r²SCAN gives Ba2Y2Ag2S4TeSe (Amm2) (remark: doubtful: the cell and its end members may not have kept one structure) an energy of mixing from BaYAgS2Se and BaYAgS2Te in the Cmcm structure of 6.714 meV/atom.